Calculated properties

According to HSE06//r2SCAN+rVV10, a reconstruction of the clean β-phase Si3N4 (0001) face, after HF adsorption (4.7 molecules nm⁻²) (1.50 nm² surface cell) (remark: a rebuilt layer, which a real surface needn't reach) has an E_vac(modified) − E_vac(unmodified), each relative to the potential deep in the slab of -0.21 eV.

At the rev-vdW-DF2//r2SCAN+rVV10 level, originally adsorbate-free Ge(100) with buckled dimer rows in p(2×2) order, with 3.1 I nm⁻² added by adsorption (1.28 nm² surface cell) (remark: r2SCAN+rVV10 missed its lab check on level shifts) shows an E_vac(modified) − E_vac(unmodified), each relative to the potential deep in the slab of 0.55 eV.

At the r2SCAN+rVV10 level, initially bare hexagonal La2O3(0001), after adsorbing 11.6 HCl per nm² (1.20 nm² cell) (remark: a rebuilt layer, which a real surface needn't reach) shows an E_vac(modified) − E_vac(unmodified), each relative to the potential deep in the slab of 1.28 eV.

At the r2SCAN+rVV10 level, initially bare 4H-SiC(11-20), after adsorbing 18.6 H per nm² (1.07 nm² cell) (remark: a rebuilt layer, which a real surface needn't reach; this method missed its lab check on level shifts) shows an E_vac(modified) − E_vac(unmodified), each relative to the potential deep in the slab of -0.85 eV.

At the rev-vdW-DF2//r2SCAN+rVV10 level, initially adsorbate-free p(2×2) buckled-dimer Si0.5Ge0.5(100), bearing 6.5 adsorbed Cl atoms per nm² (1.23 nm² surface cell) (remark: one random arrangement of the alloy; r2SCAN+rVV10 missed its lab check on level shifts) shows an E_vac(modified) − E_vac(unmodified), each relative to the potential deep in the slab of 1.09 eV.

According to r2SCAN+rVV10, initially bare diamond(100), with symmetric dimers (2×1), after adsorbing 15.8 HF per nm² (1.01 nm² surface cell) (remark: r2SCAN+rVV10's magnetism here may be an artefact; this method missed its lab check on level shifts) has an E_vac(modified) − E_vac(unmodified), each relative to the potential deep in the slab of 0.13 eV.

According to RPBE//r2SCAN+rVV10, HF-covered rutile GeO2(110) (8.4 HF/nm², initially bare) (1.07 nm² surface cell) (remark: sensitive to the slab's thickness) has an E_vac(modified) − E_vac(unmodified), each relative to the potential deep in the slab of 0.05 eV.

At the rev-vdW-DF2//r2SCAN+rVV10 level, the SrO-terminated (001) surface of tetragonal SrTiO3, bare before adsorbing 0.8 HCl per nm² (1.21 nm² surface cell) shows an E_vac(modified) − E_vac(unmodified), each relative to the potential deep in the slab of 1.05 eV.

At the r2SCAN+rVV10 level, fluorinated monoclinic HfO2(-111) (restructured, F-bearing) after a surface uptake of 1.5 HF nm⁻² (1.31 nm² surface cell) (remark: a rebuilt layer, which a real surface needn't reach) shows an E_vac(modified) − E_vac(unmodified), each relative to the potential deep in the slab of -0.28 eV.

According to r2SCAN+rVV10, a rearranged form of bare monoclinic ZrO2(001), after adsorbing 8.4 HCl per nm² (1.07 nm² cell) (remark: a rebuilt layer, which a real surface needn't reach) has an E_vac(modified) − E_vac(unmodified), each relative to the potential deep in the slab of 0.98 eV.

According to r2SCAN+rVV10, α-cristobalite SiO2(101) in reconstructed form, with surface NH2, after adsorption of 3.7 HCl per nm² (1.63 nm² surface cell) (remark: the surface is metastable, as it has a lower form) has an E_vac(modified) − E_vac(unmodified), each relative to the potential deep in the slab of 1.79 eV.

According to rev-vdW-DF2//r2SCAN+rVV10, fluorinated anatase TiO2(101), with 5.2 terminal F and 5.2 bridging F per nm², after replacing 3.4 O per nm² by 2 F each (1.16 nm² cell) (remark: a rebuilt layer, which a real surface needn't reach) has an E_vac(modified) − E_vac(unmodified), each relative to the potential deep in the slab of 0.10 eV.

According to RPBE//r2SCAN+rVV10, the (110) surface of rutile SnO2, bare before adsorption, with 9.3 H per square nanometre (1.29 nm² surface cell) (remark: a rebuilt layer, which a real surface needn't reach; sensitive to the slab's thickness) has an E_vac(modified) − E_vac(unmodified), each relative to the potential deep in the slab of -2.37 eV.

According to rev-vdW-DF2//r2SCAN+rVV10, Cl-substituted OH/Si(111) (one OH atop each outermost Si, 5.2 OH per nm² replaced) (1.15 nm² surface cell) (remark: r2SCAN+rVV10 missed its lab check on level shifts) has an E_vac(modified) − E_vac(unmodified), each relative to the potential deep in the slab of 1.03 eV.

According to RPBE//r2SCAN+rVV10, a rearranged form of amorphous Al2O3 with OH, after adsorbing 3.6 HF per nm² (1.11 nm² cell) (remark: a rebuilt layer, which a real surface needn't reach; one patch of a glass that a learned potential made) has an E_vac(modified) − E_vac(unmodified), each relative to the potential deep in the slab of 0.84 eV.

According to HSE06//r2SCAN+rVV10, initially clean monoclinic WO3(001) with 0.9 O per nm² each replaced by 2 F (1.08 nm² surface cell) has an E_vac(modified) − E_vac(unmodified), each relative to the potential deep in the slab of 0.29 eV.

According to rev-vdW-DF2//r2SCAN+rVV10, the initially bare (100) surface of MgO after O→S exchange of 11.4 per nm² (1.41 nm² surface cell) (remark: a rebuilt layer, which a real surface needn't reach; the slab may be too thin) has an E_vac(modified) − E_vac(unmodified), each relative to the potential deep in the slab of 2.21 eV.

According to rev-vdW-DF2//r2SCAN+rVV10, the clean GaAs(110) surface after uptake of 17.7 H atoms/nm² (1.35 nm² surface cell) (remark: a rebuilt layer, which a real surface needn't reach; r2SCAN+rVV10 missed its lab check on level shifts) has an E_vac(modified) − E_vac(unmodified), each relative to the potential deep in the slab of -0.65 eV.

According to rev-vdW-DF2//r2SCAN+rVV10, GaN(10-10) with NH2 singly capping each uppermost Ga and H singly capping each uppermost N, 2.0 NH2 per nm² of which are substituted by Br (0.99 nm² surface cell) has an E_vac(modified) − E_vac(unmodified), each relative to the potential deep in the slab of 0.82 eV.

At the RPBE//r2SCAN+rVV10 level, Cu2O(111), initially unterminated, after 2.4 O/nm² were exchanged for 2 Cl each (1.24 nm² surface cell) (remark: a rebuilt layer, which a real surface needn't reach) shows an E_vac(modified) − E_vac(unmodified), each relative to the potential deep in the slab of 0.81 eV.

According to r2SCAN+rVV10, initially bare bixbyite Y2O3(111), after adsorbing 4.6 HBr per nm² (1.94 nm² cell) (remark: a rebuilt layer, which a real surface needn't reach) has an E_vac(modified) − E_vac(unmodified), each relative to the potential deep in the slab of 1.02 eV.

At the RPBE//r2SCAN+rVV10 level, amorphous Si2N2O with 1.7 NH2/nm², 3.4 OH/nm² and 3.4 NH/nm², after uptake of 3.4 HCl/nm² (1.18 nm² surface cell) (remark: a rebuilt layer, which a real surface needn't reach; one patch of a glass that a learned potential made; the starting surface has a lower form) shows an E_vac(modified) − E_vac(unmodified), each relative to the potential deep in the slab of 0.82 eV.

At the rev-vdW-DF2//r2SCAN+rVV10 level, Cl-adsorbed monolayer MoS2 at a coverage of 8.6 Cl nm⁻² (1.40 nm² surface cell) (remark: a rebuilt layer, which a real surface needn't reach) shows an E_vac(modified) − E_vac(unmodified), each relative to the potential deep in the slab of 0.37 eV.